compound  case  theory  remark  isotropic C-13 hyperfine coupling of the atom with the most spin (charge state +1) [MHz]
Sb on Si's site with added H near the interface of nitrided SiO2 on the polar faces of 4H-SiC  3.1 Å into 4H-SiC from interface 1, Si face (0001) of 4H-SiC against nitrided SiO2  HSE  one site in one model; its depth differs with its charge; this method missed its lab check  87.6
interstitial C defect in the near-interface region of an Al2O3/4H-SiC(0001) stack  Si-face (0001) 4H-SiC/a-Al2O3 interface 1, 1.1 Å into the Al2O3, 1 Al + 2 O bonds when charged +2, 3 Al + 1 O bonds when charged -2  HSE  one site in one model; this method missed its lab check  72.1